First-principles data

Within transition-state theory on r2SCAN+rVV10, the reaction B-N + HBr → B-Br + H-N of one molecule with one B-N bond in amorphous SiBCN with 8 at.% H (Si28B24N54C8H10 model) (attack on the B of one BN3 unit, at a 1.47 Å bond selected for a low-lying product, leaving N shared by 3 B at 96° and 118° to that bond) (remark: not checked against measurements; the glass is a bond-switching model; this glass's gap and easiest reactions may be those of defects; may be several orders of magnitude too high; the attacked bond doesn't fully break; no tunnelling or back reaction) is found to have a log₁₀ k (k in s⁻¹, from the reactant complex, 25 °C) of -14.1 and a base-10 logarithm of the per-bond reaction rate in s⁻¹ under equilibrium with the gas phase (p = 1 bar, T = 25 °C) of -15.4. The reaction Ga-O + H2S → Ga-SH + H-O of one molecule with one Ga-O bond in amorphous Ga2O3 (at one 1.85 Å bond picked as typical, with the attacked Ga bonded to 5 O, and the leaving O to 2 Ga at an angle of 126° to the bond) was studied in transition-state theory on r2SCAN+rVV10 (remark: not checked against measurements; a learned potential made the glass; other bonds change too; may be several orders of magnitude too high; the search is unsure in glasses with a metal; rough, as the saddle's unstable mode wasn't resolved; the attacked bond doesn't fully break; no tunnelling or back reaction), where its log₁₀ k (k in s⁻¹, from the reactant complex, 25 °C) equals 5.7 and its base-10 logarithm of the per-bond reaction rate in s⁻¹ under equilibrium with the gas phase (p = 1 bar, T = 25 °C) equals -29.9. diffusion of subsurface N toward the Si-terminated TaSi2(10-12) surface (subsurface (up to 2.15 Å deep) → surface, most stable site of each, for the weakest-bound N at 4.9 atoms/nm² (5/cell), others still adsorbed) was studied in r2SCAN+rVV10 + harmonic transition-state theory on rescaled rev-vdW-DF2 geometries and vibrations (remark: not checked against measurements), where its log₁₀ k (T = 200 °C, k in s⁻¹) equals 7.2, its log₁₀ k (T = 300 °C, k in s⁻¹) equals 8.2 and its log₁₀ k (T = 400 °C, k in s⁻¹) equals 9.0. inward diffusion of F at the Si-terminated hexagonal MoSi2(10-11) surface (the most weakly bound atom of an adsorbed layer of 9.8 F atoms/nm² (7 per cell), with the others left on the surface, from its most stable site up to 2.15 Å deep to that 2.15 to 4.3 Å deep) was studied in r2SCAN+rVV10 + harmonic transition-state theory on rescaled rev-vdW-DF2 geometries and vibrations (remark: not checked against measurements; a whole plane shifted sideways, so it may depend on the slab's size), where its log₁₀ k (T = 200 °C, k in s⁻¹) equals 0.7, its log₁₀ k (T = 300 °C, k in s⁻¹) equals 2.8 and its log₁₀ k (T = 400 °C, k in s⁻¹) equals 4.3.